Calculated properties

Compound  Symmetry  Functional  Result
Ba5Mg2Zn  Pbam  DFT (r2SCAN)  quadrupole coupling size (Zn) 9.53 MHz; highest NQR line (Zn) 2.81 MHz
La2RuIr3Ge4  P-4m2  DFT (r2SCAN)  quadrupole coupling size (Ru) 58.2 MHz; highest NQR line (Ru) 17.5 MHz
SrIrIn2  Cmcm  DFT (r2SCAN)  quadrupole coupling size (Ir) 273 MHz; highest NQR line (Ir) 140 MHz
SrLa2YIr  P4/mmm  DFT (r2SCAN)  quadrupole coupling size (La) 44.8 MHz; highest NQR line (La) 9.39 MHz; field gradient Vzz (Ir) -27.6 ×10²¹ V/m²; field gradient's asymmetry (Ir) 0.00
Ca2Pt4Zn3Ga  P-4m2  DFT (r2SCAN)  quadrupole coupling size (Ga) 0.312 MHz; highest NQR line (Ga) 0.156 MHz
Ti2AuC  R-3m  DFT (r2SCAN)  quadrupole coupling size (Au) 384 MHz; highest NQR line (Au) 192 MHz
MgIrTlH6  P312  DFT (r2SCAN)  quadrupole coupling size (Ir) 110 MHz; highest NQR line (Ir) 54.8 MHz
K2BaHgSb2  Pmc21  r²SCAN+rVV10  quadrupole coupling size (Hg) 142 MHz; highest NQR line (Hg) 75.8 MHz
CaIrSi2  Cmcm  DFT (r2SCAN)  quadrupole coupling size (Ir) 339 MHz; highest NQR line (Ir) 182 MHz
Ba2Rh3IrGe4  P-4m2  DFT (r2SCAN)  quadrupole coupling size (Ir) 204 MHz; highest NQR line (Ir) 102 MHz
VWPt4  P4/mmm  DFT (r2SCAN)  quadrupole coupling size (V) 1.26 MHz; highest NQR line (V) 0.271 MHz
SrAu2GeSe4  I222  r²SCAN+rVV10  quadrupole coupling size (Au) 531 MHz; highest NQR line (Au) 265 MHz; field gradient's asymmetry (Ge) 0.64
Ca2Au2Sn  Immm  DFT (r2SCAN)  quadrupole coupling size (Au) 476 MHz; highest NQR line (Au) 239 MHz